DFT results

According to DFT (r2SCAN), Ti2AlC (space group R-3m, #166) has a highest phonon energy of 84 meV.
According to DFT (r2SCAN), β-Nb2C has a highest phonon energy of 83 meV.